Simulation summary

compound; symmetry; case; theory; remark; IP [eV]
trigonal LaLi2NaP2; P-3m1; (10-10) facet, 11.1 Å thin film; DFT-PBEsol; -; 3.91
GaAl4PAs4; Cm; (010) surface, 8.0 Å film; hybrid DFT (HSE06); -; 5.86
orthorhombic ClKORb2; Cmcm; (100) facet, 8.2 Å thin film; hybrid DFT (HSE06); -; 2.38
KVCl6; F-43m; (110) surface, 10.2 Å film; HISS; -; 8.70
monoclinic BrF2HgRb; P21/m; (110) facet, 11.7 Å thin film; hybrid DFT (HSE06); -; 7.63
TlHBr2; I4/mcm; (100) surface, 3.7 Å film; HISS; -; 7.29
orthorhombic BaSSe; Cmcm; free-standing 2D crystal, 2 layers thick; HSEsol; -; 5.13
monoclinic Pb3S5Zn2; C2/m; (010) facet, 8.2 Å thin film; rev-vdW-DF2; -; 5.10
YTlGeBr6; P312; (11-20) surface, 3.6 Å film; mBEEF; doubtful: the cell's symmetry or starting geometry may have kept it from a lower structure; 7.00
ZnTa2O6; P42/mnm; (001) surface, 18.3 Å film; AM05; -; 6.87
rhombohedral ordered BaSe0.5Te0.5; R-3m; (11-20) facet, 19.0 Å thin film; PBEsol+D3; -; 3.67
Ca2CdAs2; Cmc21; (100) surface, 8.6 Å film; HSEsol; -; 4.35
Al2MgSe4; -; In atom occupying an Al lattice site in a sheet, 1/8 substitution; mBEEF; -; 5.50
Hf2ZrSnS8; C2/m; sheet, 2 layers; r²SCAN+D3(BJ); -; 6.86
KSnFBr2; P21/m; sheet, 2 layers; r²SCAN+D3(BJ); -; 6.07
tetragonal Ag4CaP2; P42/mnm; (001) facet, 4.1 Å thin film; v2-sregTM; -; 4.60